First-principles data

[r²SCAN] Pd13P2 in P-1, no. 2: plasma frequency = 3.14 eV, rms Fermi velocity = 3.67 ×10⁵ m/s, resistivity times mean free path = 19.5 ×10⁻¹⁶ Ω m², lowest plasma frequency = 2.81 eV, highest plasma frequency = 3.40 eV, resistivity times mean free path along best axis = 17.0 ×10⁻¹⁶ Ω m²
[r²SCAN] NdCo2Si2 in I4/mmm: plasma frequency = 4.09 eV, rms Fermi velocity = 4.67 ×10⁵ m/s, resistivity times mean free path = 14.6 ×10⁻¹⁶ Ω m², lowest plasma frequency = 3.40 eV, highest plasma frequency = 5.20 eV, resistivity times mean free path along best axis = 10.1 ×10⁻¹⁶ Ω m²
[r²SCAN] CaYbNi4Ge2 in P-6m2, no. 187: plasma frequency = 4.80 eV, rms Fermi velocity = 4.46 ×10⁵ m/s, resistivity times mean free path = 10.3 ×10⁻¹⁶ Ω m², lowest plasma frequency = 2.65 eV, highest plasma frequency = 5.58 eV, resistivity times mean free path along best axis = 7.88 ×10⁻¹⁶ Ω m²
[r²SCAN] V6Cr5Ge in Immm, no. 71: plasma frequency = 3.17 eV, rms Fermi velocity = 2.59 ×10⁵ m/s, resistivity times mean free path = 13.6 ×10⁻¹⁶ Ω m², lowest plasma frequency = 2.89 eV, highest plasma frequency = 3.67 eV, resistivity times mean free path along best axis = 9.98 ×10⁻¹⁶ Ω m²
[r2SCAN+rVV10] SrPdSnSb in Cmcm, no. 63: plasma frequency = 4.04 eV, rms Fermi velocity = 5.87 ×10⁵ m/s, resistivity times mean free path = 19.7 ×10⁻¹⁶ Ω m², lowest plasma frequency = 2.73 eV, highest plasma frequency = 4.60 eV, resistivity times mean free path along best axis = 15.3 ×10⁻¹⁶ Ω m²
[r2SCAN+rVV10] Y6RhBi2 in P-62m: plasma frequency = 1.96 eV, rms Fermi velocity = 2.84 ×10⁵ m/s, resistivity times mean free path = 40.3 ×10⁻¹⁶ Ω m², lowest plasma frequency = 1.44 eV, highest plasma frequency = 2.71 eV, resistivity times mean free path along best axis = 23.9 ×10⁻¹⁶ Ω m²
[r²SCAN] Cu2Au8Zn in C2/m, no. 12: plasma frequency = 7.67 eV, rms Fermi velocity = 11.2 ×10⁵ m/s, resistivity times mean free path = 9.77 ×10⁻¹⁶ Ω m², lowest plasma frequency = 7.53 eV, highest plasma frequency = 7.94 eV, resistivity times mean free path along best axis = 9.16 ×10⁻¹⁶ Ω m²
[r²SCAN] Nb4Ru4Ir in I4/mmm, no. 139: plasma frequency = 4.25 eV, rms Fermi velocity = 4.22 ×10⁵ m/s, resistivity times mean free path = 12.3 ×10⁻¹⁶ Ω m², lowest plasma frequency = 3.14 eV, highest plasma frequency = 5.89 eV, resistivity times mean free path along best axis = 6.58 ×10⁻¹⁶ Ω m²